Simulation summary

Calculations on CdSiAsP (P-4) (2 + 2 superlattice) with vdW-DF-C09 yield a conduction-band effective mass of 0.37 m0.
With DFT-r2SCAN, we obtain for SnAlBaH (P3m1, trigonal) a conduction-band effective mass of 0.35 m0.
Calculations on LaCsS2 (R-3m, rhombohedral) with DFT-r2SCAN yield a conduction-band effective mass of 0.58 m0.
With DFT-r2SCAN, we obtain for Hg2ZnCdS4 (Cm) (1 + 1 superlattice) a conduction-band effective mass of 0.09 m0.
Calculations on BiCs2SbTe4 (Pm, monoclinic) ((2,2) superlattice) with PBEsol+D3(BJ) yield a conduction-band effective mass of 0.14 m0.
Calculations on Cu2AlGaO4 (P-3m1) (1 + 1 superlattice) with WC yield a conduction-band effective mass of 0.53 m0.
Calculations on Ba4AgAuO4F2 (C2/m) with DFT-PBEsol (remark: doubtful) yield a conduction-band effective mass of 0.89 m0.
Calculations on B2AsP (P-4m2) (3 + 3 superlattice) with GFN1-xTB (tight binding) yield a conduction-band effective mass of 0.37 m0.
With TASK, we obtain for GaInY2C2O2 (P3m1, trigonal) ((1,1) superlattice) a conduction-band effective mass of 0.61 m0.
With DFT-PBEsol, we obtain for AlGaS2Te (Pmm2) (2 + 2 superlattice) (remark: doubtful) a conduction-band effective mass of 0.45 m0.
Calculations on Al2SbAs (Cmmm, orthorhombic) ((1,1) superlattice) with DFT (LDA) (remark: doubtful) yield a conduction-band effective mass of 0.15 m0.
With LDA (VWN), we obtain for CsRbAgCuTe2 (P3m1) (1 + 1 superlattice) (remark: doubtful: the gap is so narrow that the bands may be inverted) a conduction-band effective mass of 0.05 m0.